First-principles data

Formula; Symmetry; Case; Method; Remark; Electron effective mass [m₀]
GaAlSbP; Cm; -; PBEsol; -; 0.10
SrPbMgMoO₆; I4̄; -; PBEsol; -; 1.12
MgAlInS4; Imma; -; r²SCAN; -; 0.36
SnGe4STe4; R3m; -; PBE; -; 0.28
SrCa₃Pb₂Ti₂O₁₂; P4̄; -; PBE; -; 0.40
Mg₂SnSiN₄; I4̄; -; SCAN; -; 0.26
ZnCdSn₂O₆; Cm; -; PBE; -; 0.18
HfZrGe₂O₈; I4̄; -; PBE; -; 0.82
Sn₃GeS₆Se₂; C2/m; -; PBE; -; 0.48
In₄TeSSe₂; Cm; ultrathin sheet, 1 layer; PBE+D3(BJ); -; 0.20
NaLiCu2Hf4Se10; Amm2; -; revPBE; doubtful; 0.55
ZrNCl; R-3m; sheet, 1 layer; rev-vdW-DF2; -; 0.58